Simulation summary

crystal & symmetry & case & method & remark & result \\
\hline
rhombohedral GeBiTe3 & R-3 & ε_[1-100] = +1.5%, uniaxial & r2SCAN+D3(BJ) & without LO-TO splitting & top optical phonon 289 cm-1 \\
rhombohedral NiCaF6 & R-3 & ε_[1-100] = +3%, uniaxial & LDA & - & volume 11.2 Å³/atom \\